NO⁻ + Co(CO)(PH3) fragmentation channel in DEA to gaseous Co(CO)(NO)(PH3); r²SCAN-D4//ωB97X-D3(BJ) (remark: not checked against measurements; the double hybrid and the other functionals disagree); reaction threshold energy from thermochemistry at 0 K: 2.21 eV
gas-phase dissociative ionization e⁻ + MgCp(NHMe) → Mg(NHMe)⁺ + Cp + 2 e⁻; r²SCAN-D4//ωB97X-D3(BJ) (remark: not checked against measurements); reaction threshold energy from thermochemistry at 0 K: 10.51 eV
gas-phase dissociative ionization e⁻ + AlMe2(dmp) → AlMe(dmp)⁺ + CH3 + 2 e⁻, dmp: 3-dimethylaminopropyl; B2GP-PLYP-D3(BJ)//ωB97X-D3(BJ) (remark: not checked against measurements); reaction threshold energy from thermochemistry at 0 K: 8.21 eV
dissociative electron attachment to gas-phase CoCl3 yielding Cl⁻ and CoCl2; PBE0-D3(BJ)//ωB97X-D3(BJ) (remark: not checked against measurements); reaction threshold energy from thermochemistry at 0 K: -1.58 eV
gas-phase dissociative electron attachment e⁻ + MeCH=NH → CH2CHNH⁻ + H, parent molecule: ethanimine; B2GP-PLYP-D3(BJ)//ωB97X-D3(BJ) (remark: not checked against measurements); reaction threshold energy from thermochemistry at 0 K: 2.68 eV
gas-phase dissociative electron attachment e⁻ + Zr(MeCp)2(OMe) → Zr(MeCp)2⁻ + OCH3; B2GP-PLYP-D3(BJ)//ωB97X-D3(BJ) (remark: not checked against measurements); reaction threshold energy from thermochemistry at 0 K: 4.57 eV
the gas-phase ion-pair formation e⁻ + GaMe(iPr) → Ga(iPr)⁺ + CH3⁻ + e⁻; CCSD(T)//ωB97X-D3(BJ) (remark: not checked against measurements); reaction threshold energy from thermochemistry at 0 K: 8.53 eV
the gas-phase dissociative ionization e⁻ + MoCl5(NHMe) → MoCl4(NHMe) + Cl⁺ + 2 e⁻; r²SCAN-D4//ωB97X-D3(BJ) (remark: not checked against measurements); reaction threshold energy from thermochemistry at 0 K: 14.66 eV
gas-phase dissociative ionization e⁻ + SiHMe2Cl → SiHMe2⁺ + Cl + 2 e⁻; ωB97M-V//ωB97X-D3(BJ) (remark: not checked against measurements); reaction threshold energy from thermochemistry at 0 K: 11.59 eV
the gas-phase dissociative ionization e⁻ + Et2O → CH3CHOCH2CH3 + H⁺ + 2 e⁻, parent molecule: diethyl ether; B2GP-PLYP-D3(BJ)//ωB97X-D3(BJ) (remark: this method's mean absolute error is over its lab check's limit); reaction threshold energy from thermochemistry at 0 K: 17.50 eV
the gas-phase dissociative ionization e⁻ + InF3(C2H4) → InF3 + C2H4⁺ + 2 e⁻; r²SCAN-D4//ωB97X-D3(BJ) (remark: not checked against measurements); reaction threshold energy from thermochemistry at 0 K: 10.97 eV
the gas-phase dissociative electron attachment e⁻ + MoCl5(SMe) → MoCl4(SMe)⁻ + Cl; PBE0-D3(BJ)//ωB97X-D3(BJ) (remark: not checked against measurements); reaction threshold energy from thermochemistry at 0 K: -2.49 eV
gas-phase dissociative ionization e⁻ + TiCl(OEt) → TiCl + OEt⁺ (rearranged) + 2 e⁻; r²SCAN-D4//ωB97X-D3(BJ) (remark: not checked against measurements); reaction threshold energy from thermochemistry at 0 K: 11.10 eV
the gas-phase dissociative ionization e⁻ + IrBr2 → IrBr⁺ + Br + 2 e⁻; B2GP-PLYP-D3(BJ)//ωB97X-D3(BJ) (remark: not checked against measurements); reaction threshold energy from thermochemistry at 0 K: 12.23 eV
dissociative electron attachment to gas-phase Pd(PF3) giving Pd⁻ + PF3; CCSD(T)//ωB97X-D3(BJ) (remark: not checked against measurements); reaction threshold energy from thermochemistry at 0 K: 1.52 eV
dissociative electron attachment to gas-phase SbClBr2 yielding Cl⁻ and SbBr2; ωB97M-V//ωB97X-D3(BJ) (remark: not checked against measurements); reaction threshold energy from thermochemistry at 0 K: -0.32 eV